DFT results

[r²SCAN+rVV10] clean W(110) surface, (cyclopentadienyl)tris(dimethylamido)hafnium adsorbed on a full inhibitor layer of thiophene (bound by thiophene → C4H4S*; 2.7 per nm²), less one molecule per cell,, supercell area of 1.48 nm²: shortest H–W distance between the molecule and the surface (H in the molecule, W in the surface) = 2.33 Å, vertical position of the precursor's Hf atom relative to the topmost non-hydrogen atom of the unperturbed layer, positive above = 3.2 Å, net molecular charge in the adsorbed state (Bader partitioning) = -0.03 e